Computed values

a-SiO2 with a free-OH surface coverage of 1.4 groups/nm², etch step (*O)SiF3 + HCl(g) → *OH + SiClF3(g) (HCl breaking the last Si-O back bond; once the site has reacted with 2 HF), at the Si that starts bonded to F at 1.56, F at 1.57, F at 1.58 and O at 1.59 Å, whose 1.59 Å bond breaks, 1.45 nm² cell by HSE06-D3(BJ)//r2SCAN+rVV10 (remark: not checked against measurements; one patch of a glass that a learned potential made; one site of one small amorphous model; the surface is metastable, as it has a lower form) -> adsorption energy before reaction (negative if bound) -0.39 eV, reaction energy (from the separated reactants to the separated products) 0.59 eV, reaction energy (from the separated reactants to the adsorbed products, before desorption) 0.07 eV, desorption energy of the gaseous product 0.52 eV